Simulation summary

r2SCAN+U predicts that La2CoIrO6 in P21/c has an energy above hull of 0.0 meV/atom, a density of 8.25 g/cm³ and a formation energy with spin-orbit coupling of -2.512 eV/atom.